DFT results

MACE-MPA-0 (machine-learned potential) gives Y2MnCoO6 (space group P-6m2) (remark: not the ground state) a volume per atom of 12.9 Å³/atom.
When BAs (F-43m) is measured, the smallest direct gap is 4.12 eV (298 K, ellipsometry). GW (G0W0@PBE) gives c-BAs a calculated lowest direct bandgap of 4.090 eV.
DFT-PBEsol gives AsTe2I (space group Pmma) a ΔHf of -0.07 eV atom⁻¹.
PET-OMAD-S (machine-learned potential) gives In3Ga3N4As2 (space group P3m1) (-1% biaxial strain in the (10-10) plane) a volume per atom of 16.8 Å³/atom.
DFT-PBE gives HfPtS4 (space group P-4m2) a near-Fermi-level density of states (DOS, window half-width ≈ 0.2 eV) of 0.505 states/eV per atom.
DFT-PBE gives Zn4S2SeTe (space group P3m1) (P3m1 order with 40% unlike pairs) an energy measured from that of the P3m1 ordering with an unlike-pair fraction of 20% of 0.844 meV/atom.
As measured, unstrained SiC (8H, P63mc) has a = 3.079, c = 20.147 Å (300 K). As measured, unstrained SiC (phase not stated) has a density of 3.2 g/cm³ (fibre). DFT-PBE predicts that 8H-SiC (+1.6% uniaxial strain along [1-100]) has an a-axis lattice constant of 3.130 Å, a unit-cell edge length c of 20.22 Å, a calculated density of 3.135 g/cm^3, an average nearest-neighbor distance of 1.899 Å, a min. C–1NN distance of 1.899 Å and a longest C–X distance (X = first-shell neighbor) of 1.914 Å.
DFT-PBE predicts that Cs2Sn2Cl3Br3 (space group P-4m2) (+3.6% uniaxial strain along [100], other dimensions held) has an E(ε) − E(0) of 5.920 meV/atom and an axial stress under uniaxial loading (tensile positive) of 1.334 GPa.
mBJ predicts that YGaAlN3 (space group Cm) (+3% uniaxial strain along [100], other dimensions held) has a calculated lowest direct bandgap of 3.531 eV.
DFT (r2SCAN) gives WMoSi4 (space group P2) (remark: doubtful: so small a gap may close between the k-points) a calculated band-gap energy of 0.04 eV.
DFT (r2SCAN) gives SnMoS2Se2 (space group Cm) (remark: doubtful: it includes the strain energy of another functional's geometry) a ΔHf of -0.43 eV atom⁻¹.
RPBE predicts that TaMoN2 (space group P-6) (+3% uniaxial strain along [11-20]) has a near-Fermi-level density of states (DOS, window half-width ≈ 0.4 eV) of 0.450 states/eV per atom.
DFT-PBE predicts that CaAs2O6 (space group P-31m) has a volume per atom of 12.0 Å³/atom.
DFT-PBEsol gives Na2LiAg2F5 (space group Imm2) (at 9 GPa) a calculated lowest direct bandgap of 1.322 eV.
PBE+U gives Eu2Rh9B6 (space group P6/mmm) a maximum local spin moment of 6.620 Bohr magnetons.
DFT-PBE gives Fe6GaBi (space group P-6m2) (spins alternating (0001) planes) a volume per atom of 13.5 Å³/atom.